Simulation summary

Formula, Space group, Method, Remark, net magnetic moment μ [μB/atom]
LaMgSnH, P4/nmm, r2SCAN meta-GGA, -, 0.00
trigonal Th2C7, P-3m1, r2SCAN meta-GGA, -, 0.00
tetragonal AcGeS, P4/nmm, r2SCAN+rVV10, -, 0.00
trigonal RbZn2ScS4, P-3m1, r2SCAN meta-GGA, -, 0.00
trigonal LiCuAl2Si, P3m1, r2SCAN meta-GGA, -, 0.00
trigonal MgCd2As2, P-3m1, r2SCAN+rVV10, -, 0.00
CsCo2Se2, I4/mmm, DFT (PBEsol), the magnetic order is undecided, 0.34
half-Heusler HfNiSn, -, r2SCAN meta-GGA, -, 0.00